N interstitial solute at the Sigma 3 (111) symmetric tilt grain boundary with [1-10] tilt axis in CsCl-type RuAl, areal solute density 1/0.62 nm⁻² by PBEsol (remark: not checked against measurements) => ΔE<sub>seg</sub> for the preferred segregation site, vs an interstitial site in bulk RuAl (<0 = bound) 0.20 eV
B in an interstitial site at the commensurate RuAl(110)/3C-SiC(111) interface with Si termination on the SiC side, one solute atom per 1.64 nm², with SiC strained 0.8% and -1.3% to fit a 13:20 surface-cell match at 16.1° rotation by RPBE (remark: not checked against measurements; an idealized interface, with no sites tried inside the SiC) => ΔE<sub>seg</sub> for the preferred segregation site, vs an interstitial site in bulk RuAl (<0 = bound) -1.30 eV
interstitial O atom at the coincidence interface formed by the RuAl(110) and Ti(0001) surfaces, 1 solute per 1.26 nm², 10:18 surface unit cell match, twist angle 5.3°, Ti strain -2.2% and -4.2% by r2SCAN (remark: not checked against measurements; an idealized interface, with no sites tried inside the Ti; a lower, rearranged form isn't counted) => ΔE<sub>seg</sub> for the preferred segregation site, vs an interstitial site in bulk RuAl (<0 = bound) -3.54 eV
interstitial F at the metastable form of the coincidence interface of RuAl(110) with O-terminated α-quartz SiO2(0001), most stable interstitial site, one solute atom per 1.26 nm², matched at 10:6 surface cells, rotated by 0°, SiO2 strained by 1.1% and -1% by r2SCAN (remark: not checked against measurements; an idealized interface, with no sites tried inside the SiO2; the partner has distorted; the clean interface may be only metastable; may not be fully relaxed; the host has moments that may be an artifact; the interface was relaxed in a higher electronic state) => segregation energy, E<sub>seg</sub>, with the solute at an interstitial site in bulk RuAl as reference (negative for attraction) -5.26 eV
B interstitial at the coincidence-site-lattice interface between RuAl(110) and Ta-terminated TaN(0001) with the WC structure, one solute atom per 1.51 nm², with TaN strained 1.6% and -0.5% to fit a 6:10 surface-cell match at 24.7° rotation by RPBE (remark: not checked against measurements; an idealized interface, with no sites tried inside the TaN) => ΔE<sub>seg</sub> for the preferred segregation site, vs an interstitial site in bulk RuAl (<0 = bound) -0.75 eV
interstitial O at the coincidence interface of RuAl(110) with N-terminated TiN(111), most stable interstitial site, one solute atom per 1.64 nm², matched at 13:21 surface cells, rotated by 11.3°, TiN strained by 1.7% and -1.2% by r2SCAN (remark: not checked against measurements; an idealized interface, with no sites tried inside the TiN) => segregation energy, E<sub>seg</sub>, with the solute at an interstitial site in bulk RuAl as reference (negative for attraction) -0.61 eV